hexagonal CsVCl3 (P63/mmc), (11-20) surface, 7.2 Å film by HSE06 hybrid DFT (remark: not the ground state) => electron affinity (EA) 1.7 eV
B19 TiPd, (100) surface plane, thickness t = 6.8 Å by PET-OMat-S (machine-learned potential) => E_surf 1.6 J m-2
Ta3NbSe3S3 (Pm) by LAK (remark: doubtful: it includes the strain energy of another functional's geometry) => E_form -1.0 eV atom⁻¹
Y2Pd3ZnSi4 (P-4m2), Cu substituting for Pd (5-fold site), 1 in 12 by r2SCAN meta-GGA => energy of substitution 0.9 eV
LiErS2 (R-3m) by PBEsol+SOC => average DOS within approximately ±0.2 eV of the Fermi level 1.104 states/eV per atom, maximum spin magnetic moment on a single atom 2.602 μB, maximum on-site orbital magnetic moment (absolute value) 3.212 μB
Zr4N3 (P-1), molybdenum dopant on a zirconium site (5-fold site), site fraction 1/16 by DFT (PBEsol) => average DOS within approximately ±0.4 eV of the Fermi level 0.412 states/eV per atom
BaCuBi (P-6m2) by PET-MAD-S 1.6 (machine-learned potential) => bulk elastic modulus 46 GPa
AlB2-type scandium diboride, vanadium dopant on a scandium site, site fraction 1/8 by LAK => average DOS within approximately ±0.4 eV of the Fermi level 0.233 states/eV per atom
VPtGa (I4mm), (110) surface, 3.9 Å film by r2SCAN meta-GGA => average distance from each atom to its closest neighbor 2.516 Å, slab thickness between the outermost nuclei 2.313 Å, minimum atomic pair distance r_min 2.442 Å
BaPt3 (R-3m), (11-20) surface, 6.8 Å film by HSEsol+SOC (remark: doubtful: it includes the strain energy of another functional's geometry) => E_surf 1.5 J m-2
WPt6Zn (P4/mmm), neutral tungsten vacancy, 32-site supercell by HSE06 hybrid DFT => average DOS within approximately ±0.4 eV of the Fermi level 0.454 states/eV per atom
YbCu2 (P63/mmc), gold dopant on a copper site (site 2 of 2), Au doping level: 4.17% by DFT (PBEsol) (remark: doubtful: the average over energy may be far from the value at the Fermi level itself, and can even change the other way) => average DOS within approximately ±0.4 eV of the Fermi level 2.833 states/eV per atom
AlIn5Sb6 (P31m) by HSE06 hybrid DFT => cell volume per atom 34 Å³ per atom
NiAs-type scandium monotelluride (P63/mmc), (11-20) surface plane, thickness t = 18.2 Å by WC => E_vac − E_F 3.5 eV
In2Al2P3As (Cmm2), neutral arsenic vacancy, 32-atom cell, chemical potentials of the pure elements by HSE06 hybrid DFT (remark: doubtful: it includes the strain energy of another functional's geometry) => formation enthalpy 3.8 eV
Sc2TaNbGe2 (P-4m2), (001) surface plane, thickness t = 22.1 Å by r2SCAN meta-GGA => average distance from each atom to its closest neighbor 2.793 Å, slab thickness between the outermost nuclei 19.72 Å, minimum atomic pair distance r_min 2.774 Å
K3Au3As2 (R-3m), lead dopant on a gold site, site fraction 1/12 by r2SCAN meta-GGA => a-axis lattice constant 6.157 Å, c 20.81 Å, ⟨d_NN⟩ (dopant site, 2-fold coordination) 2.996 Å, volume change per atom 1.725 %
Al4NP3 (Cm) by HSE06 hybrid DFT => computed largest eigenvalue gap in the neighborhood of the Fermi level 1.357 eV, computed energy of the lowest unoccupied state relative to the highest occupied state 1.357 eV
Lu4Te2SeS (P2/m) by HSE06 hybrid DFT => average DOS within approximately ±0.4 eV of the Fermi level 0.312 states/eV per atom, Hill shear modulus 33.67 GPa, Young's modulus (Voigt–Reuss–Hill average) 88.43 GPa, Poisson's ratio from the Hill-averaged bulk and shear moduli 0.313, longitudinal sound velocity v_l (polycrystalline) 3.671 km s⁻¹, polycrystalline transverse sound velocity 1.914 km s⁻¹
NaLi2CrO4 (I-42m), Mg substituting for Na, 1 in 4 by r2SCAN meta-GGA (remark: doubtful) => energy of substitution -1.1 eV
MoFePtNi, film with its surfaces parallel to the (100) planes, approximately 7 Å thick, with Mn on the outermost Fe sites by PBEsol+DMFT => highest long-lived on-site d-electron moment in the paramagnetic (PM) phase 3.838 μB, max. d-shell μ_inst 3.947 μB
GaNbO4 (gallium orthoniobate) (I41md) by DFT (PBEsol) => elastic stiffness c13 156.4 GPa, elastic stiffness c33 393.0 GPa, elastic stiffness c44 73.59 GPa, Poisson's ratio from the Hill-averaged bulk and shear moduli 0.322, longitudinal sound velocity v_l (polycrystalline) 7.523 km s⁻¹, polycrystalline transverse sound velocity 3.858 km s⁻¹
La2Pt4SnSi3 (P-4m2), neutral lanthanum-on-platinum antisite (site 1 of 3), 30-atom cell, chemical potentials of the pure elements by PET-MAD-S 1.6 (machine-learned potential) => formation enthalpy 2.7 eV
ZrVTe4, neutral zirconium vacancy in a sheet, 36-site supercell by HSE06 hybrid DFT => average DOS within approximately ±0.4 eV of the Fermi level 0.238 states/eV per atom, spin polarization around the Fermi energy 30.33 %, total spin magnetic moment of the cell 8.447 μB, maximum spin magnetic moment on a single atom 1.947 μB